ordered Sc2In0.5Ga0.5C (space group P-6m2) by DFT (r2SCAN) → mean Bader charge (Sc) 1.64 e, mean Bader charge (In) -0.98 e, mean Bader charge (Ga) -1.15 e, mean Bader charge (C) -2.23 e
nickel carbide (space group P6322) by DFT (r2SCAN) → volume 9.6 Å³/atom
Ga3Au2Sr3 (space group Cmcm) by DFT (r2SCAN) → volume 26.9 Å³/atom
Ti2WNi (space group P4/mmm) by DFT (r2SCAN) → states at Fermi level with spin-orbit coupling 0.83 per eV per atom, cohesive energy with spin-orbit coupling 5.54 eV/atom
TiCr2ZnO6 (space group R3) by r²SCAN+U → mean Bader charge (Zn) 1.38 e, mean Bader charge (Cr) 1.88 e, mean Bader charge (Ti) 2.35 e, mean Bader charge (O) -1.25 e
Al2ZnV (space group I-4m2) by DFT (r2SCAN) → formation energy -0.22 eV/atom
GaIrLaN (space group P4/nmm) by DFT (r2SCAN) → plasma frequency 3.14 eV, rms Fermi velocity 4.36 ×10⁵ m/s, resistivity times mean free path 23.0 ×10⁻¹⁶ Ω m², lowest plasma frequency 2.24 eV, highest plasma frequency 3.51 eV, resistivity times mean free path along best axis 18.7 ×10⁻¹⁶ Ω m²
RbAg2CrCl8 (space group P-1) by r²SCAN+U+rVV10 → calculated band gap 0.43 eV